Simulation summary

Calculations on Ta3WRu (Cmcm) with r²SCAN yield an interband contribution to ε_2 at 0.5 eV of 47, an interband contribution to ε_2 at 0.75 eV of 33, an interband contribution to ε_2 at 1 eV of 31, an interband contribution to ε_2 at 1.25 eV of 36, an interband contribution to ε_2 at 1.5 eV of 43 and an interband contribution to ε_2 at 2 eV of 38.
With r2SCAN + SOC, we obtain for Ba3Sb2P (P-62m) a VB spin splitting of 0.00 meV, a spin-splitting coefficient α_VB of 0.06 eV Å and a conduction-electron spin splitting of 0.00 meV.
With r2SCAN+rVV10, we obtain for K2Ca2US6 (C2/m) an E_hull of 53 meV per atom, a cohesive energy of 4.63 eV per atom, a ρ of 3.21 g/cm^3 and a SOC-corrected formation energy of -1.852 eV per atom.
With r²SCAN, we obtain for GaAlS3 (Cc) an elastic stiffness constant C46 of -2.3 GPa.
Calculations on FeGa2SnO6 (P1) with r2SCAN+U shifted to the HSE06 gap yield a refractive index extrapolated to infinite wavelength of 2.01, a high-frequency dielectric constant ε_∞ of 4.06, a n at 589 nm of 2.06, a long-wavelength Δn of 0.037, a birefringence Δn at 589 nm of 0.044 and an energy at which direct absorption first reaches 1 per micrometre of 3.25 eV.
Calculations on C12H32Cl2CuN4O8 (P-1) with r2SCAN+rVV10 shifted to the HSE06 gap yield an energy at which direct absorption first reaches 1 per micrometre of 4.86 eV, a calculated absorption onset energy minus bandgap of 1.42 eV, an energy at which direct absorption first reaches 10 per micrometre of 4.90 eV, a linear absorption coefficient (direct transitions, 589 nm) of 0.00 per μm and a photovoltaic efficiency limit of a 0.5 μm film from direct optical transitions of 0.0 %.
Calculations on La6Si2AsI3 (C2/m) with r2SCAN+rVV10 yield a real part of the dielectric function at 633 nm of 4.7 and an ε″(633 nm) of 5.0.
Calculations on RbPaSeS2 (P4/mmm) with r2SCAN+rVV10 yield an E_hull of 5 meV per atom, a cohesive energy of 5.04 eV per atom, a ρ of 5.08 g/cm^3 and a SOC-corrected formation energy of -1.740 eV per atom.
Calculations on TiFeSi (Amm2) with r²SCAN yield a PDOS(E_F) of titanium 3d orbitals per eV per atom of Ti of 0.61, a PDOS(E_F) of iron 3d orbitals per eV per atom of Fe of 0.52 and a PDOS(E_F) of silicon 3p orbitals per eV per atom of Si of 0.13.
With r²SCAN, we obtain for Sr2PdZn2P3 (P63/mmc) an interband contribution to ε_2 at 0.5 eV of 0.23, an interband contribution to ε_2 at 0.75 eV of 2.0, an interband contribution to ε_2 at 1 eV of 8.1, an interband contribution to ε_2 at 1.25 eV of 2.8, an interband contribution to ε_2 at 1.5 eV of 1.5 and an interband contribution to ε_2 at 2 eV of 5.6.
Calculations on Na2Pd6P (Fm-3m) with r²SCAN yield an unscreened free-electron (Drude) plasma energy of 3.57 eV, a negative of the ratio of the real to the imaginary part of the permittivity at 633 nm of 0.53, an opaque-surface solar absorptance α_sol of 44 %, a light transmittance τ_v of a 10 nm layer of 43 % and a mean imaginary dielectric constant ε₂ due to interband transitions at wavelengths of 800 to 2500 nm of 35.
With r2SCAN+rVV10, we obtain for C4H5F2NO2 (P21/c) an energy separation ΔE to the next valence band of 0.00 eV.
With r²SCAN, we obtain for NaAgZnF4 (Imma) an average volume of sodium atoms by Bader partitioning of 8.1 Å³, an average volume of silver atoms by Bader partitioning of 23.7 Å³, an average volume of zinc atoms by Bader partitioning of 8.7 Å³ and an average volume of fluorine atoms by Bader partitioning of 14.6 Å³.
With r²SCAN, we obtain for La2Au4Ga3Sn (P-4m2) a volume of 22 Å^3/atom.
Calculations on Sc4Rh2CuAg (R-3m) with r²SCAN yield an average Bader charge of Sc of 1.55 e, an average Bader charge of Rh of -1.95 e, an average Bader charge of Cu of -1.11 e and an average Bader charge of Ag of -1.18 e.
With r2SCAN + SOC, we obtain for K2Co2PtO6 (C2/m) a VB spin splitting of 0.00 meV, a spin-splitting coefficient α_VB of 0.00 eV Å, a conduction-electron spin splitting of 0.00 meV and a spin-splitting coefficient α_CB of 0.00 eV Å.